Within r²SCAN molecular dynamics, the recoil ejection of Br from the surface of clean Cu(110) + 8.4 Br/nm² (kick along the outward normal to the Br atom, which has 5 Br-Cu bonds to the surface and lies 0.16 Å below the highest atom, 0.72 nm² cell at 0 K) (remark: not checked against measurements) is found to have an outward kinetic energy left to the Br once it has escaped (estimated after a recoil of 3.331 eV) of 0.20 eV and an outward kinetic energy left to the Br once it has escaped (estimated after a recoil of 4.234 eV) of 1.15 eV.

The recoil ejection of Br from the surface of initially bare Mo(110), then modified (added Br: 10.7 per nm²) (kick along the outward normal to the Br atom, which has 1 Br-Mo bond to the surface and is outermost, 0.84 nm² cell at 0 K) was studied in r²SCAN molecular dynamics (remark: not checked against measurements; the fragment may still share charge with the slab where its flight was stopped), where its outward kinetic energy left to the Br once it has escaped (estimated after a recoil of 2.502 eV) equals 0.09 eV.